DFT results

At the PBE level, ScAl₃O₆ (P3̄m1) shows a ΔHf of -3.02 eV/atom.
According to PET-OMat-S (machine-learned potential), C14 TaCo₂ has a ΔHf of -0.22 eV/atom.
At the MS2 level, antiperovskite Ca₃PbO (Pm3̄m) (remark: doubtful: it includes the strain energy of another functional's geometry) shows a ΔHf of -1.59 eV/atom.
At the PBE+D3(BJ) level, AlGa3N4 (P3m1) (remark: doubtful: it includes the strain energy of another functional's geometry) shows a ΔHf of -0.96 eV/atom.
At the PET-OMAD-S (machine-learned potential) level, Ti2CN (Pmmn) shows a ΔHf of -1.50 eV/atom.
At the PET-OMat-S (machine-learned potential) level, RuIr₂NiSi₈ (Cmmm) shows a ΔHf of -0.42 eV/atom.
According to r²SCAN, Li₂BaMgAsPO₈ (P3) (remark: doubtful: it includes the strain energy of another functional's geometry) has a ΔHf of -2.60 eV/atom.
At the rSCAN level, WMoTe₄ (Pmma) (remark: doubtful: it includes the strain energy of another functional's geometry) shows a ΔHf of -0.21 eV/atom.
At the SevenNet-l3i5 (machine-learned potential) level, WReCo₂P₂ (Pmn2₁) shows a ΔHf of -0.45 eV/atom.
According to WC, CdSnP₂ (P3m1) (remark: doubtful: it includes the strain energy of another functional's geometry) has a ΔHf of 0.02 eV/atom. In experiments on CdSnP2 (I-42d), the formation enthalpy is -89.8 kJ/mol.
According to PBEsol, TiO₂ (P3₁21) has a ΔHf of -3.04 eV/atom. Experimentally, TiO2 (phase not stated) has a formation enthalpy of -944.7 kJ/mol (298 K).
At the LDA level, HfO2 (Pca21) (remark: doubtful: it includes the strain energy of another functional's geometry) shows a ΔHf of -3.97 eV/atom. As measured, HfO2 (phase not stated) has a formation enthalpy of -1114 kJ/mol (298 K).
According to r²SCAN, VW₂Si₆ (Immm) (remark: doubtful: it includes the strain energy of another functional's geometry) has a ΔHf of -0.34 eV/atom.
At the SevenNet-l3i5+D3(BJ) (machine-learned potential) level, MgSn₂O₃ (Cmc2₁) (remark: doubtful: it relaxed to a cell whose proportions differ from the given one's by over 8%) shows a ΔHf of -1.65 eV/atom.
According to PBE, Nb₂AsP (Imm2) (remark: doubtful: it includes the strain energy of another functional's geometry) has a ΔHf of -0.82 eV/atom.
According to vdW-DF2, MoReS₄ (Pmma) has a ΔHf of -0.73 eV/atom.
At the PBE level, spinel MgGa₂O₄ (Fd3̄m) shows a ΔHf of -2.13 eV/atom.
According to SevenNet-0 (machine-learned potential), Ga₄AlP₂N₃ (Cm) has a ΔHf of -0.29 eV/atom.
According to PBE+D3, beta-Ga₂O₃ (C2/m) (remark: doubtful: it includes the strain energy of another functional's geometry) has a ΔHf of -1.87 eV/atom. Measurements on Ga2O3 (C2/m) find a formation enthalpy of -1083.5 kJ/mol (298 K).
According to PBEsol, Na₄SeS₅ (Cm) has a ΔHf of -0.70 eV/atom.
According to r²SCAN, NbMoS4 (Cm) (remark: doubtful: it includes the strain energy of another functional's geometry) has a ΔHf of -1.10 eV/atom.
At the MACE-MPA-0 (machine-learned potential) level, a 2D form of BAs (P6₃/mmc) (1 layer) (remark: doubtful: it includes the strain energy of another functional's geometry) shows a ΔHf of 0.44 eV/atom.
At the PBE+D3(BJ) level, W₂Mo₂S₇Se (Pm) shows a ΔHf of -0.93 eV/atom.
According to PBEsol, a 2D form of In₃Al₂GaSe₆ has a ΔHf of -0.55 eV/atom.
At the PBE+D3(BJ) level, Hf₄ZrS₁₀ (C2/m) shows a ΔHf of -1.69 eV/atom.
According to PET-OMAD-S (machine-learned potential), Cd2HgZnS2Se2 (Aem2) has a ΔHf of -0.52 eV/atom.
At the PBEsol level, GeSiO4 (I41md) shows a ΔHf of -2.24 eV/atom.
According to LDA, Nb₃N₅ (Cmcm) (remark: doubtful: it includes the strain energy of another functional's geometry) has a ΔHf of -1.43 eV/atom.
According to SevenNet-l3i5 (machine-learned potential), AlSb (I4̄m2) has a ΔHf of 0.06 eV/atom. Measurements on AlSb (zincblende, F-43m) find a formation enthalpy of -50.2 kJ/mol, or -0.26 eV/atom (300 K).
According to PBE, In₄Ga₂Al₂Sb₃As₅ (Cm) has a ΔHf of -0.22 eV/atom.
According to PBE+D3(BJ), MgZn₃Si₄O₁₂ (C2) (remark: doubtful: it includes the strain energy of another functional's geometry) has a ΔHf of -2.37 eV/atom.
At the PBEsol level, a 2D form of In₂GaSb₃Te₉ shows a ΔHf of -0.13 eV/atom.